DFT results

When a Zn atom (neighbours O at 2.00, 2.03, 2.07 and 2.19 Å; H at 1.78 Å; nearest metal Ga at 2.87 Å; 1.78 Å from the defect) at an O vacancy holding one H (charge 0; as H on metal; the missing O was bonded to 1 Ga and 2 Zn; nearest metals Zn at 1.6 Å, Zn at 1.8 Å, Ga at 2.2 Å, Zn at 3.3 Å and Ga at 3.3 Å) in amorphous InGaZnO4 of low density (5.53 g/cm³) is calculated with LAK on r2SCAN geometries (remark: a learned potential made the glass; this form is never the stable one in HSE06), the local s spin magnetization inside the PAW sphere is 0.009 electrons, the atomic p spin population (PAW sphere) is 0.009 electrons and the net spin of d character in the atom's projector augmented-wave sphere is 0.003 electrons.

When an O atom (neighbours Ga at 1.87 Å (which has 5 O), Zn at 1.93 Å (4 O), Zn at 2.10 Å (4 O); 2.51 Å from the defect) at an O vacancy holding two H (charge +1; as two H on metals; the missing O was bonded to 2 Ga and 1 Zn; nearest metals Ga at 1.8 Å, Ga at 2.2 Å, Zn at 2.3 Å, Ga at 2.9 Å and Ga at 3.2 Å) in a-GaZnO (Ga:Zn = 5:1) is calculated with HSE06 on r2SCAN geometries (remark: a learned potential made the glass; the structure isn't a minimum in HSE06; this form is never the stable one in HSE06), the local s spin magnetization inside the PAW sphere is 0.002 electrons and the atomic p spin population (PAW sphere) is 0.057 electrons.

When a Ga atom (neighbours O at 1.85 and 1.92 Å; H at 1.69 Å; nearest metal Zn at 3.21 Å; 1.69 Å from the defect) with the most spin in its sphere at an O vacancy holding one H (charge 0; as H on metal; the missing O was bonded to 2 Ga and 1 Zn; nearest metals Zn at 1.7 Å, Ga at 2.1 Å, Ga at 2.5 Å, Ga at 3.0 Å and Ga at 3.2 Å) in a-GaZnO (Ga:Zn = 2:1) is calculated with r²SCAN (remark: a learned potential made the glass; it may ionize in a larger cell; this form is never the stable one in HSE06), the local s spin magnetization inside the PAW sphere is 0.146 electrons, the atomic p spin population (PAW sphere) is 0.102 electrons and the net spin of d character in the atom's projector augmented-wave sphere is 0.003 electrons.